First-principles data

Calculations on CH2CHCH2 loss from Ir(CH2CHCH2)(CO)3* to give Ir(CO)3* and CH2CHCH2* on Ir(211) with a pre-existing adlayer of 2.2 CH2CHCH2 per nm² (1.82 nm² of surface per periodic cell) with harmonic transition-state theory on rev-vdW-DF2 (remark: this method missed its lab check on clean surfaces' barriers; only an estimate, as no saddle converged; may be too fast, as any rise to the separated fragments isn't counted) yield a log₁₀ of the reaction probability per gas-surface collision at 300 °C, without blocking by the layer of 0.0.